Computed values

Task: estimate the HSE06 hybrid DFT result for the neutral Nb vacancy (VNb) (14-fold site) in intermetallic Nb₈Pd [I4/mmm] (supercell size: 27 atoms).
Answer: density of states within about 0.4 eV of the Fermi energy 0.734 states/eV per atom

Q: What does r2SCAN meta-GGA give for neutral antisite Cu on the Ni sublattice (CuNi) in intermetallic NiCu₂In [P4/mmm] (supercell size: 32 atoms)?
A: The density of states within about 0.4 eV of the Fermi energy is 0.424 states/eV per atom.

Q: What does r2SCAN meta-GGA give for Hf substituting for U in USbTe [P4/nmm] (1 in 8)?
A: The density of states within about 0.4 eV of the Fermi energy is 0.781 states/eV per atom, the spin polarization P close to the Fermi level is 75.35 %, the total magnetic moment per cell is 19.29 μB and the largest single-site spin moment (m_max) is 2.671 μB.

Task: estimate the DFT (PBEsol) result for platinum silicide (PtSi₂) [Fm3̄m].
Answer: density of states within about 0.4 eV of the Fermi energy 0.314 states/eV per atom

Q: What does HSE12s give for the neutral Zn vacancy (VZn) in intermetallic Sc₄Rh₂CuZn [R3̄m] (supercell size: 32 atoms)?
A: The density of states within about 0.4 eV of the Fermi energy is 0.544 states/eV per atom.

Q: What does DFT (PBEsol) give for Hf substituting for Y (next to 6 S) in Y6Se2S3 [C2/m] (1 in 18)?
A: The density of states within about 0.4 eV of the Fermi energy is 0.611 states/eV per atom.

Task: estimate the mBEEF result for barium lanthanum copper oxide (BaLaCuO₄) [Fmm2].
Answer: density of states within about 0.4 eV of the Fermi energy 0.264 states/eV per atom

Q: What does DFT (PBEsol) give for a substitutional Ni impurity at the Co site (NiCo) (next to 6 Fe and 2 Mn) in intermetallic MnFe₅Co₆ [C2/m] (site fraction 1/12)?
A: The density of states within about 0.4 eV of the Fermi energy is 0.800 states/eV per atom, the spin polarization P close to the Fermi level is -50.54 %, the total magnetic moment per cell is 53 μB and the largest single-site spin moment (m_max) is 3.016 μB.